DFT results

According to r2SCAN, Sn6SbAs7 (R-3) has a bulk modulus of 72 GPa.
At the r2SCAN level, GeWO4 (C2/m, #12) shows a calculated band gap of 0.23 eV.
According to r²SCAN+rVV10, BaNi2 (P2_1/m, #11) has a density of 5.11 g/cm³, an energy above competing phases of 86 meV/atom, a cohesive energy of 3.93 eV/atom and a states at Fermi level of 0.87 per eV per atom.
According to r²SCAN+rVV10, Zn2InPS2 (Imm2) has a bulk modulus of 74 GPa.
According to r²SCAN+U, Ba2Fe2GeO7 (P2_1, #4) has a volume of 16.4 Å³ per atom.
In the lab, VO(PO4) (phase not stated) shows a formation enthalpy of -1658.5 kJ/mol (298 K). According to r²SCAN+U, beta-VO(PO4) has a formation energy of -2.40 eV per atom.
At the r²SCAN+rVV10 level, a Ga3AsS3(20-1) slab (Cm, #8) (remark: may be polar) shows a surface energy of 0.70 J/m².
At the r2SCAN level, Sc2InN (P6_3/mmc, #194) shows a volume of 17.1 Å³ per atom.
At the r2SCAN level, a TbReCo(111) slab (Cmcm, #63) shows a work function of 3.06 eV.
At the r²SCAN+rVV10 level, an AlPS4(001) slab (P-42c, #112) shows a surface energy of 0.14 J/m².
At the DD-r²SCANH with spin-orbit coupling level, LaAgTi2O6 (R32, #155) shows an excess of the least direct gap over the band gap by DD-r2SCANH of 0.06 eV.
According to phonons alone in r²SCAN, at 300 K, TbB2C2 (P4/mbm, #127) has a mean free path of electrons at 300 K in r2SCAN of 10.2 nm.
According to r2SCAN, ThMgAsN (R-3m, #166) has a volume of 20.8 Å³ per atom.
According to Boltzmann equation in r²SCAN+U, NiO2 (Fd-3m, #227) (temperature: 300) has a mean lattice thermal conductivity in r2SCAN+U at 300 K of 96.0 W/(m K), a lattice thermal conductivity in its worst direction at 300 K by the Boltzmann equation in r2SCAN+U of 96.00 W/(m K), a ratio of the best direction's lattice thermal conductivity to the worst's at 300 K by the Boltzmann equation in r2SCAN+U of 1.00, a mean width of the phonons, as a share of their frequency, at 300 K by the Boltzmann equation in r2SCAN+U of 0.16 % and a share of the lattice thermal conductivity that is tunnelling between modes at 300 K by the Boltzmann equation in r2SCAN+U of 0.61 %.
According to r2SCAN, a Hf7Ge2N10(0001) slab (P-3m1, #164) has a surface energy of 0.10 J/m².
At the r2SCAN level, Ag2MgGeS4 (I-42m) shows a density-of-states mass of the electrons of 0.24 mₑ, a density-of-states mass of the holes of 2.32 mₑ, an electrons' least distance to the next band, among the states near their edge of 1.83 eV, an electron mass in the lightest direction of 0.23 mₑ, an electron mass in the heaviest direction of 0.28 mₑ and a distance from the electrons' edge to the other spin's of 0.00 eV.
According to r2SCAN, columbite MgNb2O6 has an electronic permittivity by r2SCAN of 4.56.
According to r²SCAN+rVV10, the (100) surface of TiP2O6S (Fdd2) has a surface energy of 0.64 J/m².
At the HSE06 level, ScTa3O6 (P6_322, #182) shows a calculated band gap of 2.06 eV.
According to r²SCAN+U, Li2FeRhO4 (Imma, #74) has a calculated least direct gap of 1.17 eV.
At the r²SCAN+rVV10 level, Mg3BeSe4 (I-42m, #121) shows a net magnetic moment of 0.00 μB per atom.
At the r2SCAN level, a SrGeO3(211) slab (Pm-3m, #221) shows an ionization potential of 6.52 eV.
At the Boltzmann equation in r²SCAN+U level, Ca3VO4 (Pm-3m, #221) (temperature: 300) shows a mean width of the phonons, as a share of their frequency, in r2SCAN+U at 300 K of 3.6 % and a share of the lattice thermal conductivity that is tunnelling between modes at 300 K by the Boltzmann equation in r2SCAN+U of 2.18 %.
According to r²SCAN+U, VWO4 (Pc, #7) has a largest atomic moment of 1.51 μB and a magnetisation of 0.47 T.
At the r2SCAN level, AgAuZn2 (I-4m2, #119) shows a formation energy of -0.15 eV per atom.
At the B3LYP, of the electrons alone, at long wavelengths level, NaScTi15O32 (Pm) shows a birefringence of 0.063 and a refractive index of 2.230.
At the Boltzmann equation in r²SCAN+rVV10 level, InGa2N3 (Cc) shows a share of the lattice thermal conductivity that is tunnelling between modes at 300 K by the Boltzmann equation in r2SCAN of 0.19 %, a ratio of the best direction's lattice thermal conductivity to the worst's at 300 K by the Boltzmann equation in r2SCAN of 1.20, a lattice thermal conductivity in its worst direction at 300 K by the Boltzmann equation in r2SCAN of 60.95 W/(m K), a mean width of the phonons, as a share of their frequency, at 300 K by the Boltzmann equation in r2SCAN of 0.23 % and a mean lattice thermal conductivity in r2SCAN with dispersion forces at 300 K of 66.0 W/(m K).
At the r²SCAN+U level, CsNi2CoO6 (P-31m, #162) shows a volume of 14.3 Å³ per atom.
At the r2SCAN level, Be2SiP2Se (I-4m2, #119) shows a bulk modulus of 94 GPa.
According to HSE06, of the electrons alone, at long wavelengths, CdTi3O7 (Cc) has a refractive index of 2.287 and a birefringence of 0.111.
According to r2SCAN, CrB-type ScSi (Cmcm) has a spin polarisation of the current, negative for the minority spin of 0.00 %, a lowest plasma frequency of any direction of 2.37 eV, a highest plasma frequency of any direction of 5.92 eV, a resistivity times mean free path of 14.9 10⁻¹⁶ Ω m², a resistivity times mean free path, along the best axis of 7.0 10⁻¹⁶ Ω m² and a resistivity times mean free path, along the worst axis of 41.7 10⁻¹⁶ Ω m².
At the r2SCAN level, YTc2 (Pbcm, #57) shows a shear modulus of 18 GPa and a Young's modulus of 52 GPa.